alpha-quartz SiO2 (P3221), Sn on Si's site next to a vacancy of Si, charge 0 by DFT (r2SCAN) -> Bader atomic charge at a single O site (distance to defect centre: 1.2 Å) -0.10 e, Bader charge on a single O atom at 1.9 Å from the defect centre, the lower of 2 distinct values there -1.40 e, O QTAIM charge (single atom, 1.9 Å from the defect centre, higher-valued of 2 site types there) -0.77 e, Bader atomic charge at a single O site (distance to defect centre: 2.0 Å) -0.75 e, Bader atomic charge at a single O site (distance to defect centre: 2.7 Å) -1.44 e, Bader atomic charge at a single O site (distance to defect centre: 3.0 Å) -1.43 e
hydroxylated α-Al2O3(0001), with 15.3 bridging OH per nm², surface O atom (bonded to Al, and to W of the adsorbate; 0.5 Å above the adsorbate-free surface's top heavy atom) beside the adsorbed product of the step O-H* + WF6 → O-WF5* + HF, coverage 0.73 per nm² by r2SCAN on r2SCAN+rVV10 geometries (remark: the product may have lower forms) -> Q_Bader of O (ground state) -1.11 e, final-state partial charge on O from Bader analysis, including the charge of the core hole -0.70 e
hydroxylated (1̄11) face of monoclinic-phase HfO₂ bearing 2.3 terminal and 2.3 bridging OH groups per square nanometer, surface O atom (bonded to Hf, and to Hf of the adsorbate; accepting an H bond from O; level with the adsorbate-free surface's top heavy atom) beside the adsorbed product of the step O-Hf(NMe2)3* → O-HfH(NMe2)2* + MeN=CH2 (earlier: Hf(NMe2)4 binds at O-H and loses NMe2 as HNMe2), coverage 0.76 per nm² by r2SCAN on r2SCAN+rVV10 geometries (remark: the product may have lower forms) -> Q_Bader of O (ground state) -1.24 e, final-state partial charge on O from Bader analysis, including the charge of the core hole -0.74 e